Relaxed structures from a DFT study of a 6-layer stack of MoS2 in AbA BcB CaC BcB CaC AbA stacking; sites lettered from the bottom, anions in capitals

They can include metastable forms, forms that only their symmetry keeps from distorting, and reference structures, such as a clean host or a free molecule. Many lattices were held, and may come from another functional.

A free-standing sheet (6 Mo and 12 S atoms), relaxed in r2SCAN+rVV10:
18
Lattice="2.7463 -1.5856 0 2.7463 1.5856 0 0 0 49" pbc="T T F"
S 0 0 7.405
Mo 1.831 0 8.963
S 0 0 10.522
S 1.831 0 13.625
Mo 3.662 0 15.183
S 1.831 0 16.742
S 3.662 0 19.836
Mo 0 0 21.394
S 3.662 0 22.953
S 1.831 0 26.046
Mo 3.662 0 27.605
S 1.831 0 29.163
S 3.662 0 32.259
Mo 0 0 33.816
S 3.662 0 35.375
S 0 0 38.48
Mo 1.831 0 40.038
S 0 0 41.597

A free-standing sheet (6 Mo and 12 S atoms), relaxed in rev-vdW-DF2:
18
Lattice="2.7394 -1.5816 0 2.7394 1.5816 0 0 0 49" pbc="T T F"
S 0 0 7.53
Mo 1.826 0 9.101
S 0 0 10.673
S 1.826 0 13.689
Mo 3.653 0 15.26
S 1.826 0 16.833
S 3.653 0 19.848
Mo 0 0 21.42
S 3.653 0 22.992
S 1.826 0 26.008
Mo 3.653 0 27.579
S 1.826 0 29.151
S 3.653 0 32.168
Mo 0 0 33.739
S 3.653 0 35.311
S 0 0 38.328
Mo 1.826 0 39.899
S 0 0 41.471

A free-standing sheet (6 Mo and 12 S atoms), relaxed in optB86b-vdW:
18
Lattice="2.7376 -1.5805 0 2.7376 1.5805 0 0 0 49" pbc="T T F"
S 0 0 7.476
Mo 1.825 0 9.048
S 0 0 10.62
S 1.825 0 13.657
Mo 3.65 0 15.229
S 1.825 0 16.802
S 3.65 0 19.837
Mo 0 0 21.409
S 3.65 0 22.982
S 1.825 0 26.017
Mo 3.65 0 27.59
S 1.825 0 29.162
S 3.65 0 32.198
Mo 0 0 33.77
S 3.65 0 35.343
S 0 0 38.381
Mo 1.825 0 39.953
S 0 0 41.525

A free-standing sheet (6 Mo and 12 S atoms), relaxed in LDA:
18
Lattice="2.7023 -1.5602 0 2.7023 1.5602 0 0 0 49" pbc="T T F"
S 0 0 7.919
Mo 1.802 0 9.476
S 0 0 11.035
S 1.802 0 13.923
Mo 3.603 0 15.481
S 1.802 0 17.04
S 3.603 0 19.934
Mo 0 0 21.492
S 3.603 0 23.051
S 1.802 0 25.948
Mo 3.603 0 27.506
S 1.802 0 29.065
S 3.603 0 31.961
Mo 0 0 33.518
S 3.603 0 35.077
S 0 0 37.967
Mo 1.802 0 39.525
S 0 0 41.082
